Simulation summary

At the DFT-PBEsol level, zincblende ZnO with 16.7% Sr cation substitution (cell and ions relaxed to zero stress, single Zn40Sr8O48 SQS cell) (remark: not checked against measurements) shows a relative energy with respect to the wurtzite phase of 27.7 meV per formula unit.
At the DFT-PBEsol level, zincblende AlN with 8.33% Y cation substitution (cell and ions relaxed to zero stress, single Al44Y4N48 SQS cell) (remark: not checked against measurements) shows a relative energy with respect to the wurtzite phase of 62.2 meV per formula unit.
According to DFT (LDA), Cd-doped layered hexagonal ZnO (50% of cation sites, layers held flat) (cell and ions relaxed to zero stress, single Zn24Cd24O48 SQS cell) (remark: not checked against measurements) has a relative energy with respect to the wurtzite phase of 71.3 meV per formula unit.
According to r2SCAN+rVV10, rock salt AlN with Ga on 83.3% of the cation sites (stress-free, one quasi-random Ga40Al8N48 cell) (remark: this method missed its lab check) has a relative energy with respect to the wurtzite phase of 816.7 meV per formula unit.
According to HSE06 on r2SCAN+rVV10 geometries, Zn-Ta codoped zincblende GaN with 8.33% and 4.17% of the cations replaced, respectively (cell and ions relaxed to zero stress, single Ga42Zn4Ta2N48 SQS cell) (remark: not checked against measurements) has a relative energy with respect to the wurtzite phase of 53.8 meV per formula unit.
At the DFT-r2SCAN level, planar-constrained hexagonal h-AlN with 16.7% of the cations replaced by Ca and 16.7% by Ti (cell and ions relaxed to zero stress, single Al32Ca8Ti8N48 SQS cell) (remark: not checked against measurements) shows a relative energy with respect to the wurtzite phase of 179.4 meV per formula unit.
According to r2SCAN+rVV10, Y-doped layered hexagonal GaN (8.33% of cation sites, layers held flat) (cell and ions relaxed to zero stress, single Ga44Y4N48 SQS cell) (remark: not checked against measurements) has a relative energy with respect to the wurtzite phase of 415.8 meV per formula unit.
According to DFT-PBEsol, vacancy-compensated Zn-substituted B1-Al0.67Sc0.33N (dopant cation fraction 18.8%, 6.25% of N sites empty) (cell and ions relaxed to zero stress, single Al23Sc16Zn9N45 SQS cell) (remark: the same calculation in r2SCAN+rVV10 missed its lab check) has a relative energy with respect to the wurtzite phase of 1.9 meV per formula unit.
At the DFT-r2SCAN level, zincblende GaN with 58.3% Sc cation substitution (cell and ions relaxed to zero stress, single Sc28Ga20N48 SQS cell) (remark: not checked against measurements) shows a relative energy with respect to the wurtzite phase of 119.3 meV per formula unit.
At the r2SCAN+rVV10 level, planar-constrained hexagonal h-AlN with 8.33% of the cations replaced by Zn and 4.17% by V (cell and ions relaxed to zero stress, single Al42Zn4V2N48 SQS cell) (remark: not checked against measurements) shows a relative energy with respect to the wurtzite phase of 212.7 meV per formula unit.
At the r2SCAN+rVV10 level, rock salt AlN with Ge on 6.25% of the cation sites and compensating vacancies on 2.08% of the cation sites (stress-free, one quasi-random Al44Ge3N48 cell) (remark: this method missed its lab check) shows a relative energy with respect to the wurtzite phase of 312.1 meV per formula unit.
At the DFT-r2SCAN level, zinc-blende GaN co-doped with 2.08% Zn on the cation sublattice and 2.08% O on the anion sublattice (cell and ions relaxed to zero stress, single Ga47ZnN47O SQS cell) (remark: not checked against measurements) shows a relative energy with respect to the wurtzite phase of 14.2 meV per formula unit.
At the HSE06 on r2SCAN+rVV10 geometries level, zinc blende ZnO with Sr on 25% of the cation sites (stress-free, one quasi-random Zn36Sr12O48 cell) (remark: not checked against measurements) shows a relative energy with respect to the wurtzite phase of 52.3 meV per formula unit.
At the r2SCAN+rVV10 level, layered hexagonal (held flat) ZnO with uncompensated vacancies on 2.08% of the O sites (supercell of Zn48O47, σij = 0 for all components) (remark: not checked against measurements) shows a relative energy with respect to the wurtzite phase of 110.8 meV per formula unit.
According to DFT-r2SCAN, rocksalt-structured GaN with substitutional Sc at a cation fraction of 41.7% (cell and ions relaxed to zero stress, single Ga28Sc20N48 SQS cell) (remark: the same calculation in r2SCAN+rVV10 missed its lab check) has a relative energy with respect to the wurtzite phase of 250.6 meV per formula unit.
At the DFT-r2SCAN level, zincblende Al0.75Sc0.25N with 8.33% Gd cation substitution (cell and ions relaxed to zero stress, single Al32Sc12Gd4N48 SQS cell) (remark: not checked against measurements) shows a relative energy with respect to the wurtzite phase of 113.2 meV per formula unit.